DFT results

α-vanadium pentoxide in Pmmn, No. 59, substitutional Mo impurity at the vanadium site, in the growth limit that most favours this defect by r²SCAN+rVV10 with HSE06 band edges (remark: further charges may be stable) → formation energy ΔEf with the Fermi level at the center of the bandgap -0.67 eV
Aurivillius-phase strontium bismuth tantalate in Cmc2_1, No. 36, substitutional W impurity at the Ta site, in the growth limit that most favours this defect by r²SCAN with HSE06 band edges (remark: further charges may be stable) → formation energy ΔEf with the Fermi level at the center of the bandgap -0.48 eV
chalcopyrite zinc tin nitride, substitutional Gd impurity at the Zn site, atomic chemical potentials pinned by the products of host decomposition by r²SCAN with HSE06 band edges (remark: further charges may be stable) → formation energy ΔEf with the Fermi level at the center of the bandgap 0.44 eV
Sr2TiO(PO4)2 in Cc, interstitial Ti, in the growth that favours it most by r²SCAN with HSE06 band edges (remark: further charges may be stable) → formation energy ΔEf with the Fermi level at the center of the bandgap -0.38 eV
Ba2InO3F in P4/nmm, F on O's site, site 2c at 0.25 0.25 0.92, in the growth that favours it most by r²SCAN with HSE06 band edges (remark: further charges may be stable) → formation energy ΔEf with the Fermi level at the center of the bandgap 0.07 eV
Cu2BiLaO2S2 in P4mm, No. 99, substitutional Mn impurity at the Cu site, in the growth limit that most favours this defect by r²SCAN with HSE06 band edges (remark: further charges may be stable) → formation energy ΔEf with the Fermi level at the center of the bandgap 0.87 eV
Hf3GeO8 in P-43m, No. 215, substitutional Sb impurity at the Ge site, in the growth limit that most favours this defect by r²SCAN with HSE06 band edges → formation energy ΔEf with the Fermi level at the center of the bandgap 0.95 eV
6H-silicon carbide in P6_3mc, No. 186, substitutional B impurity at the C site, growth environment in which the defect forms most readily, lattice site 2b (1/3, 2/3, 0.04) by r²SCAN with HSE06 band edges → formation energy ΔEf with the Fermi level at the center of the bandgap 1.48 eV
barium pentatitanate in P2_1/c, No. 14, native Ba interstitial, in the growth limit that most favours this defect by r²SCAN with HSE06 band edges → formation energy ΔEf with the Fermi level at the center of the bandgap 2.28 eV
Pb2NbO8Se2Cl in P2_1, No. 4, Pb-on-Nb antisite, in the growth limit that most favours this defect by r²SCAN with HSE06 band edges (remark: further charges may be stable) → formation energy ΔEf with the Fermi level at the center of the bandgap 2.41 eV
lanthanum magnesium niobium nitride LaMg2NbN4 in Pmn2_1, No. 31, Nb-on-Mg antisite, in the growth limit that most favours this defect by r²SCAN with HSE06 band edges → formation energy ΔEf with the Fermi level at the center of the bandgap 0.57 eV
Al4GeO8 in C2/m, No. 12, Al-on-Ge antisite, in the growth limit that most favours this defect by r²SCAN with HSE06 band edges (remark: further charges may be stable) → formation energy ΔEf with the Fermi level at the center of the bandgap 0.04 eV
AlN in Fm-3m, O on N's site, in the growth that favours it most by r²SCAN with HSE06 band edges → formation energy ΔEf with the Fermi level at the center of the bandgap 1.00 eV
Pb2Ti3O8 in C2/m, Al on Ti's site, site 2a at 0 0 0, in the growth that favours it most by r²SCAN+rVV10 with HSE06 band edges → formation energy ΔEf with the Fermi level at the center of the bandgap 0.00 eV
calcium hafnium titanium oxide CaHfTi2O7 in P-1, No. 2, substitutional Al impurity at the Ti site, 2i, frac. coords. 0.37 0.13 0.75, growth conditions minimizing the defect's E_form by r²SCAN with HSE06 band edges → formation energy ΔEf with the Fermi level at the center of the bandgap 0.14 eV
thallium tantalum sulfide TlTaS3 in Pnma, No. 62, substitutional Gd impurity at the Tl site, in the growth limit that most favours this defect by r²SCAN with HSE06 band edges (remark: further charges may be stable) → formation energy ΔEf with the Fermi level at the center of the bandgap 0.22 eV
rhombohedral barium titanate, H at an interstitial site, in the growth limit that most favours this defect by r²SCAN with HSE06 band edges (remark: further charges may be stable) → formation energy ΔEf with the Fermi level at the center of the bandgap 0.46 eV
lithium magnesium bromide Li2MgBr4 in Cmmm, No. 65, substitutional Mn impurity at the Mg site, in the growth limit that most favours this defect by r²SCAN with HSE06 band edges → formation energy ΔEf with the Fermi level at the center of the bandgap 0.01 eV
scandium gallium nitride ScGa3N4 in Cm, No. 8, substitutional O impurity at the N site, at (0.56, 0, 0.24) on Wyckoff site 2a, growth optimized to form this defect by r²SCAN with HSE06 band edges (remark: further charges may be stable) → formation energy ΔEf with the Fermi level at the center of the bandgap -0.34 eV
zirconium tetrafluoride in P2_1/c, No. 14, substitutional Nb impurity at the Zr site, in the growth limit that most favours this defect by r²SCAN with HSE06 band edges → formation energy ΔEf with the Fermi level at the center of the bandgap -1.36 eV
beta-AgVO3 in Cm, Cl on O's site, site 2a at 0.43 0 0.85, in equilibrium with the phases into which the crystal would decompose by r²SCAN with HSE06 band edges (remark: further charges may be stable) → formation energy ΔEf with the Fermi level at the center of the bandgap 1.10 eV
gamma-dicalcium silicate in Pnma, No. 62, substitutional Cl impurity at the O site, 8d site (0.16, 0.56, 0.3), growth conditions most favorable to the defect by r²SCAN with HSE06 band edges → formation energy ΔEf with the Fermi level at the center of the bandgap 0.87 eV
ringwoodite (magnesium orthosilicate), vacancy on the O sublattice, in the growth limit that most favours this defect by r²SCAN with HSE06 band edges → formation energy ΔEf with the Fermi level at the center of the bandgap 2.10 eV
bismuth magnesium oxide Bi2MgO4 in C2/m, No. 12, substitutional Ni impurity at the Mg site, in the growth limit that most favours this defect by r²SCAN with HSE06 band edges → formation energy ΔEf with the Fermi level at the center of the bandgap 0.16 eV